First-principles data

We ran PBEsol on rhombohedral Mg2BiSbO6 [#148] and found that its bulk elastic modulus is 128 GPa.
When trigonal KScSSe [#156] is calculated with PBEsol, the mass density is 3.124 g/cc, the average nearest-neighbor distance is 2.712 angstrom, the a-axis lattice constant is 3.889 angstrom, the lattice parameter c is 7.918 angstrom and the average distance from the K site to its 4 nearest neighbors is 3.063 angstrom.